First-principles data

Crystal  System  Theory  Remark  Segregation energy from substitutional solution in the MoSi₂ bulk (negative when the solute is bound) [eV]
aluminum substituted for molybdenum at the (103)[010] symmetrical tilt grain boundary in C11b-structured MoSi₂  substituting on the most compressed Mo site, one solute atom per 0.99 nm²  DFT-r2SCAN  not checked against measurements  0.60